At the r2SCAN+rVV10 level, BiAl2SbO6 (P-1) shows a magnetic moment of 0.00 μB/atom. According to r2SCAN+D4, C3N3Cl3 (C2/c) has a ρ_calc of 1.96 g/cm^3 and an E_hull (compound itself excluded from the hull) of 104 meV atom⁻¹. According to r2SCAN meta-GGA, ZrCoAs (R3m) has a volume per atom of 15.9 A^3/atom. According to r2SCAN+U, SrCoO2 (I-42d) has a highest magnetic moment on any atom of 2.47 μ_B, a net magnetization of 0.00 T and an energetic preference for ferromagnetism over the lowest-lying alternative ordering of -12.2 meV per magnetic atom. At the HSE06 hybrid DFT level, Te3Cl2 (P21/c) shows a calculated band gap of 1.92 eV. When Te3Cl2 (P21/c) is measured, the band gap is 1.35 eV (single crystal, electrical conductivity vs temperature). According to DFT (PBE), Na13Ca2U2P3 (R-3m) (compare: mixture) has a PBE-optimized volume of 34.35 A^3/atom, a GGA-PBE formation energy E_form of -0.316 eV/atom and a highest PBE-calculated magnetic moment on any atom of 1.76 μ_B. At the r2SCAN meta-GGA level, MnRhIrSi (F-43m) shows a ρ_calc of 11.82 g/cm^3, a cohesive energy of the solid of 5.77 eV/atom and a density of states at the Fermi energy of 0.228 per eV per atom. According to r2SCAN meta-GGA, VMn4B2P (I4/mcm) has a ρ_calc of 6.46 g/cm^3, an E_hull (compound itself excluded from the hull) of 46 meV atom⁻¹, a cohesive energy of the solid of 4.68 eV/atom and a density of states at the Fermi energy of 0.33 per eV per atom.